Computed values

crystal & space group & observed & functional & ion-clamped dielectric constant (r²SCAN) \\
\hline
NaSr2TcO6 & P21/c & - & r2SCAN meta-GGA & 4.51 \\
monoclinic BrCl$_4$Cs$_2$Sb & Cm & - & r2SCAN meta-GGA & 2.97 \\
Ba2LuNbO6 & Fm-3m & - & r2SCAN meta-GGA & 4.54 \\
monoclinic HfLi$_2$O$_3$ & C2/c & - & r2SCAN meta-GGA & 3.72 \\
tetragonal AgI$_2$Li & I4$_1$/amd & - & r2SCAN meta-GGA & 5.03 \\
AgCuS & Cmcm & - & r2SCAN meta-GGA & 9.99 \\
monoclinic Na$_2$S$_4$SiZn & Pc & - & r2SCAN meta-GGA & 4.19 \\
elpasolite BiCs$_2$F$_6$Na & - & - & r2SCAN meta-GGA & 2.40 \\
cubic NaSi & P-43n & - & r2SCAN meta-GGA & 7.92 \\
rock-salt KCl & Fm-3m & electronic permittivity = 2.22 & r2SCAN meta-GGA & 2.28 \\
Ca2PdI2 & P-3m1 & - & r2SCAN meta-GGA & 7.36 \\
fluoborite (BF$_3$Mg$_3$O$_3$) & - & - & r2SCAN meta-GGA & 2.27 \\
tetragonal Be$_2$F$_7$LiNa$_2$ & P-42$_1$m & - & r2SCAN meta-GGA & 1.76 \\
Ag2BaGeS4 & I-42m & - & r2SCAN meta-GGA & 6.01 \\
tetragonal Li$_2$MgO$_4$Si & I-42m & - & r2SCAN meta-GGA & 2.62 \\
defect chalcopyrite Al$_2$CdS$_4$ & I-4 & - & r2SCAN meta-GGA & 4.65 \\
orthorhombic CaO$_2$ & Pna2$_1$ & - & r2SCAN meta-GGA & 3.21 \\
Rb2LiYF6 & Fm-3m & - & r2SCAN meta-GGA & 2.14 \\
BiTh2ON & I-4m2 & - & r2SCAN meta-GGA & 14.55 \\
rhombohedral Cu$_3$LaTe$_3$ & R-3 & - & r2SCAN meta-GGA & 11.58 \\
PTeO3F3 & Cc & - & r2SCAN meta-GGA & 2.53 \\
Cs2MgH4 & I4/mmm & - & r2SCAN meta-GGA & 3.45 \\
monoclinic BaCu$_2$Te$_4$Th & C2/m & - & r2SCAN meta-GGA & 8.76 \\
KAlF4 & P4/mbm & - & r2SCAN meta-GGA & 1.94 \\
monoclinic KO$_2$Sb & C2/c & - & r2SCAN meta-GGA & 3.54 \\
orthorhombic Ba$_3$Cl$_4$Cs$_2$Ge & Immm & - & r2SCAN meta-GGA & 7.90 \\
thenardite (Na$_2$O$_4$S) & Fddd & - & r2SCAN meta-GGA & 2.19 \\
alpha-Sr3(PO4)2 & R-3m & - & r2SCAN meta-GGA & 2.96 \\
monoclinic BrCl$_5$Pt$_3$ & C2 & - & r2SCAN meta-GGA & 4.92 \\
defect chalcopyrite Ga$_2$S$_4$Zn & - & - & r2SCAN meta-GGA & 5.50 \\
beta-Mg$_2$O$_7$P$_2$ & - & - & r2SCAN meta-GGA & 2.63 \\
Li2YInO4 & I-4m2 & - & r2SCAN meta-GGA & 3.79 \\